At the DFT (r2SCAN) level, As6Co3NaNiSiZr6 [P3m1] shows a density of 6.33 g/cm³, an energy above competing phases of 71 meV/atom, a cohesive energy of 5.14 eV/atom and a states at Fermi level of 0.11 per eV per atom. According to DFT (r2SCAN), GePt2 [P63/mmc] has a density of 15.17 g/cm³, an energy above competing phases of 124 meV/atom, a cohesive energy of 5.37 eV/atom and a states at Fermi level of 0.28 per eV per atom. At the DFT (r2SCAN) level, Zr4SnB2N2 [P63mc] shows a density of 7.17 g/cm³, an energy above competing phases of 23 meV/atom, a cohesive energy of 6.65 eV/atom and a states at Fermi level of 0.22 per eV per atom. At the DFT (r2SCAN) level, TaW2Mo2 [P4/mmm] (no spin) shows a density of 15.25 g/cm³, a cohesive energy of 7.13 eV/atom and a states at Fermi level of 0.383 per eV per atom. At the r2SCAN+U level, Al3Bi4FeO12 [R3c] shows a density of 8.39 g/cm³ and an energy above competing phases of 54 meV/atom. At the DFT (r2SCAN) level, half-Heusler AsCoHf shows a density of 10.81 g/cm³, an energy above competing phases of -50 meV/atom and a cohesive energy of 5.47 eV/atom. At the r2SCAN+rVV10 level, Cl5Tl3Zn [I4/mcm] shows a density of 5.81 g/cm³, an energy above competing phases of -9 meV/atom and a cohesive energy of 3.02 eV/atom. At the DFT (r2SCAN) level, Hf4N4Sn3Zr2 [P3m1] shows a density of 10.48 g/cm³, an energy above competing phases of 98 meV/atom, a cohesive energy of 6.33 eV/atom and a states at Fermi level of 0.20 per eV per atom. According to DFT (r2SCAN), B5DyMgO10 [P21/c] has a density of 4.42 g/cm³ and an energy above competing phases of -9 meV/atom. At the r2SCAN+rVV10 level, chalcopyrite magnesium silicon arsenide [I-42d] shows a density of 3.62 g/cm³, an energy above competing phases of -21 meV/atom and a cohesive energy of 3.60 eV/atom. At the DFT (r2SCAN) level, NaTaSiO5 [C2/c] shows a density of 5.31 g/cm³, an energy above competing phases of -18 meV/atom and a cohesive energy of 6.45 eV/atom. At the DFT (r2SCAN) level, Al6CsKN4O4 [C222] shows a density of 3.81 g/cm³, an energy above competing phases of 154 meV/atom and a cohesive energy of 5.41 eV/atom. At the DFT (r2SCAN) level, LiORb [Pnma] shows a density of 3.56 g/cm³, an energy above competing phases of 0 meV/atom and a cohesive energy of 3.24 eV/atom. At the DFT (r2SCAN) level, Ag3Al2C [P63/mmc] shows a density of 7.32 g/cm³, an energy above competing phases of 131 meV/atom, a cohesive energy of 3.89 eV/atom and a states at Fermi level of 0.26 per eV per atom. According to DFT (r2SCAN), Ti2Os4SnGe [P4/mmm] has a density of 14.68 g/cm³, an energy above competing phases of 63 meV/atom and a cohesive energy of 6.48 eV/atom. At the revTPSS level, AgIrMn2 [P4/mmm] shows a density of 11.97 g/cm³ and a states at Fermi level of 0.44 per eV per atom.